DFT results

Nᵢ in α-quartz SiO₂ in No. 154 (net spin moment: 0 μB for charge +1, 1 μB for charge 0) was studied in HSE, where its transition level above valence band (+1/0) equals 2.31 eV and its transition level below conduction band (+1/0) equals 5.51 eV.